Simulation summary

Formula & Symmetry & System & Theory & Remark & Surface energy [J/m2] \\
\hline
Sn3 Te1 & No. 123 & (110) surface, 6.1 Å film & PBEsol & - & 0.31 \\
Ca2 In2 N1 Sr2 & No. 141 & (110) surface, 7.3 Å film & r²SCAN+D3(BJ)-ATM & doubtful: it includes the strain energy of another functional's geometry & 0.88 \\
Ba2ThCu2S5 & C2/m & (010) surface, 6.1 Å film & PET-MAD-S 1.6 (machine-learned potential) & - & 0.96 \\
Ir1 Sn1 U1 & No. 189 & (10$\bar{1}$0) surface, 18.9 Å film & LDA & doubtful: it includes the strain energy of another functional's geometry & 1.68 \\
Hg2 In1 Rb1 Te4 & No. 23 & (010) surface, 8.8 Å film & r2SCAN & - & 0.11 \\
Au1 Ta5 & No. 65 & (100) surface, 5.1 Å film & r²SCAN+SOC & doubtful: it includes the strain energy of another functional's geometry & 2.81 \\
Mg2 Rh1 Sr1 & No. 160 & (11$\bar{2}$0) surface, 6.9 Å film & PET-MAD-S 1.6 (machine-learned potential) & - & 0.84 \\
Al3 Cu2 Ni2 & No. 160 & (11$\bar{2}$0) surface, 6.7 Å film & PET-OMat-S (machine-learned potential) & - & 1.37 \\